DFT results

an isolated pair of neutral Si and Cu atoms, lowest electronic state found, classical scattering by the repulsive part of the potential, Cu striking Si at rest, by laboratory energy
functional: scalar-relativistic r2SCAN
remark: not checked against measurements
nuclear stopping cross section (at 326 eV): 394 eV Å²
nuclear stopping cross section (at 979 eV): 726 eV Å²
nuclear stopping cross section (at 3263 eV): 1220 eV Å²
nuclear stopping cross section (at 9788 eV): 1700 eV Å²

the reaction CHCCHCHCCH* → CHCCHCHCC* + H* on Ru(10-11)
functional: harmonic transition-state theory on optB88-vdW//rev-vdW-DF2
remark: the same calculation in rev-vdW-DF2 missed its lab check on barriers
log10 of the forward rate constant in s⁻¹ (200 °C): 8.0
log10 of the forward rate constant in s⁻¹ (300 °C): 8.9
log10 of the forward rate constant in s⁻¹ (400 °C): 9.5
log10 of the backward rate constant in s⁻¹ (300 °C, per site at unit coverages): 5.6
log10 of the reaction probability per collision from the gas (300 °C): 0.0

chlorine incorporated in place of oxygen in an amorphous In-Zn-O network (In-to-Zn ratio of 1 to 1), on the site of a host O formerly bound to In (2.08 Å), In (2.09 Å), In (2.26 Å) and In (2.33 Å)
functional: HISS
remark: a learned potential made the glass; not checked against measurements; one site in one model; includes a lasting rearrangement of the glass
reaction energy of filling the O vacancy (negative if favourable) (from ½Cl2, charge +2 when empty and +1 when filled, Fermi level at the conduction band minimum): -1.77 eV

SiO2(101) (α-cristobalite, 4.9 OCH3/nm²), band of the O-C stretch of CH3 bonded to O (mixed with the Si-O stretch of O bonded to C and Si; skeletal bend at Si bonded to four O; 8 modes per cell), computational cell 1.6 nm² in area
functional: r2SCAN+rVV10
remark: such values missed their lab check in r2SCAN+rVV10
harmonic wavenumber of the band's lowest mode: 1107 cm-1
harmonic wavenumber of the band's highest mode: 1139 cm-1
harmonic wavenumber (as seen by a field normal to the surface): 1139 cm-1
harmonic wavenumber (as seen by a field parallel to the surface): 1131 cm-1